PBE gives Al4 Cu1 Rh1 (space group I422) a density of states within about 0.2 eV of the Fermi energy of 0.378 states/eV per atom.
HSE06@PBE gives a (110)-oriented film of In1 Sb1 (roughly 12 Å in thickness, outermost Sb sites occupied by P) an electron affinity (EA) of 4.47 eV.